a-InGaZnO4 (6.9 OH/nm²), band of the O-H stretch of weakly hydrogen-bonded OH bonded to two Zn (one mode per cell) at the reacting site after the step O-H* + O-MoO2Cl* → (O)2MoO2* + HCl (earlier: MoO2Cl2 binds at O-H and loses Cl as HCl), 1.2 nm² cell
functional: rev-vdW-DF2
remark: not checked against measurements; one small patch, and a learned potential made the glass; the product may have lower forms
per-cell infrared absorption intensity for light polarized normal to the surface: 14 km/mol

α-cristobalite SiO2(101) with 4.9 single silanols per nm², band of the O-H stretch of weakly hydrogen-bonded OH bonded to Si (the higher in wavenumber of 2 such; 2 modes per cell) at the reacting site before the step O-H* + RuCp2 → O-Ru(C5H5)* + CpH, 1.6 nm² cell
functional: rev-vdW-DF2
remark: not checked against measurements
per-cell infrared absorption intensity for light polarized normal to the surface: 6.0 km/mol

β-Si3N4(0001) with 6.0 NH2/nm² and 6.0 NH/nm², band of the wag of NH2 bonded to Si (mixed with the bend of NH bonded to two Si; one mode per cell) at the reacting site after the step Ru(chd)(CO)3 → Ru(chd)(CO)2* + CO (chd = 1,3-cyclohexadiene), 1.5 nm² cell
functional: rev-vdW-DF2
remark: not checked against measurements; the product may have lower forms; less sure, as it couples to atoms that were held
per-cell infrared absorption intensity for light polarized normal to the surface: 5.7 km/mol

otherwise H-covered Si(110), band of the symmetric Si-Cl stretch of Cl bonded to Si (one mode per cell) at the reacting site after the step SiHCl3(g) → SiHCl2* + Cl* (at two bonded surface atoms (bare Ge and bare Ge)), 1.3 nm² cell
functional: r2SCAN+rVV10
remark: not checked against measurements; the product may have lower forms
per-cell infrared absorption intensity for light polarized normal to the surface: 39 km/mol